Calculated properties

1. Ga3Al3N5P (space group P3m1): PBEsol cell volume per atom 12 Å^3/atom
2. YBCO (YBa2Cu3O7), +2% uniaxial strain along [100], other dimensions held: WC theoretical E_gap 0.0 eV
3. B1 LiCl: HSE06@PBE theoretical E_gap 7.8 eV [experiment: band gap = 9.5 eV (NaCl structure, approximate value)]
4. Ti₂CdPb (space group Pmmm), -0.75% (001) biaxial strain: WC electronic density of states near the Fermi level (within about 0.2 eV) 0.829 states/eV per atom, ⟨vF⟩ 3.095 10⁵ m/s, strain energy 1.347 meV atom⁻¹, average in-plane normal stress (+ tensile, − compressive) -1.585 GPa
5. Ga₅AlN₆ (space group Cm), -3.6% (001) biaxial strain: HSE06@PBE theoretical E_gap 3.8 eV
6. MnB4O7 (space group Pmn21): r2SCAN magnetic moment 0.4 μB/atom
7. TiS2 (space group P-3m1), -1.2% uniaxial strain along [1-100]: LDA frequency of the lowest Γ-point optical mode (negative values denote imaginary frequencies) 198.9 1/cm
8. VWS₄ (space group Cm), in the unit cell of NbWS₄: PBE+D3(BJ) mean distance to the closest neighbouring atom 2.381 angstrom, average distance from the V site to its 6 nearest neighbors 2.377 angstrom
9. InGaAl₄N₆ (space group Cm): PET-MAD-S 1.6 (machine-learned potential) elastic Debye temperature θD 720.0 K
10. CsAg₃O₂ (space group P-3m1): r2SCAN direction-averaged hole mass mh (harmonic mean) 0.801 m_e
11. AuSbS₂ (space group C2/m), P = 1.5 GPa: PBE+D3 cell volume per atom 21 Å^3/atom
12. Au₂BiAsO₈ (space group C2), +3% strain along the [100] axis, no transverse cell relaxation: PW91 theoretical E_gap 1.1 eV
13. ZnGeCSe (space group I2₁2₁2₁), +4.5% (100) biaxial strain: SevenNet-l3i5 (machine-learned potential) cell volume per atom 18 Å^3/atom
14. Ti₃Se₅S, isolated sheet, in-plane εxx = εyy = +1.5%: PBE work function Φ 5.4 eV
15. GaBP₂ (space group P-4m2): PBEsol C33 227.9 GPa, C44 100.6 GPa
16. PdTeSe (space group P3m1), -1.5% (0001) biaxial strain: PBE+D3(BJ) unit cell dimension a 3.847 angstrom, c 4.958 angstrom, ρ_calc 8.179 g/cc, mean distance to the closest neighbouring atom 2.602 angstrom, shortest center-to-vertex distance in the Pd coordination polyhedron 2.575 angstrom, distance from Pd to its farthest first-shell neighbor 2.656 angstrom